Crystal	Symmetry	Case	Method	Energy difference ΔE with respect to the unstrained lattice [meV atom⁻¹]	Average in-plane stress (tensile positive) [GPa]
ferroelectric perovskite CdTiO$_{3}$	Pna2$_{1}$, no. 33	-2.25% biaxial strain in the (010) plane	DFT (PBEsol)	10.73	-7.320